Simulation summary

Q: What does an optimally tuned hybrid (PBE-based) give for triclinic Mg4TiN4 (#2)?
A: The calculated difference between the minimum direct gap and the fundamental gap with the optimally tuned hybrid functional is 0.12 eV, the tuned short-range exact-exchange admixture is 17.6 % and the spread of the WF selected for tuning is 1.70 Å².

Q: What does an optimally tuned hybrid (PBE-based, with a spin-orbit correction) give for ilmenite-type LiNbO3?
A: The calculated difference between the minimum direct gap and the fundamental gap with the optimally tuned hybrid functional is 0.00 eV.

Task: estimate the an optimally tuned hybrid (PBE-based, with a spin-orbit correction) result for PbBi2Nb2O9 (I4/mmm).
Answer: calculated difference between the minimum direct gap and the fundamental gap with the optimally tuned hybrid functional 1.15 eV

Q: What does an optimally tuned hybrid (PBE-based, with a spin-orbit correction) give for MgSnP2 (I-42d)?
A: The calculated difference between the minimum direct gap and the fundamental gap with the optimally tuned hybrid functional is 0.00 eV.

Task: estimate the an optimally tuned hybrid (PBE-based, with a spin-orbit correction) result for trigonal Hg3SiS2F6 (#164).
Answer: calculated difference between the minimum direct gap and the fundamental gap with the optimally tuned hybrid functional 0.38 eV